DFT results

MoFe2Sr3O9 (space group #12); r²SCAN+U; energy above the ground-state hull: 1 meV per atom; density: 5.56 g/cm3